Simulation summary

A La atom occupying a Sr lattice site in SrYF5 (C2/c) was studied in r²SCAN with HSE06 band edges, where its (0/+1) defect level above the top of the valence band equals 8.26 eV, its (0/+1) defect level below the bottom of the conduction band equals 1.23 eV, its (-1/0) defect level above the top of the valence band equals 8.72 eV and its (-1/0) defect level below the bottom of the conduction band equals 0.77 eV. Within r²SCAN with HSE06 band edges, an O self-interstitial in LaTmO3 (Pnma) (in the growth that favours it most) (remark: further charges may be stable) is found to have a defect formation enthalpy with the Fermi energy at midgap of -0.19 eV.